Computed values

Within PBEsol ΔSCF on r²SCAN+rVV10 geometries, an O atom (bonded to H and C, and to Zn of the surface; donating an H bond to O) of intact adsorbed EtOH on bare amorphous InGaZnO4 (coverage 0.86 per nm²) (remark: not checked against measurements; one small patch, and a learned potential made the glass) is found to have a core-level O 1s binding-energy shift (relative to O bonded to H and C in gaseous EtOH) of 0.04 eV.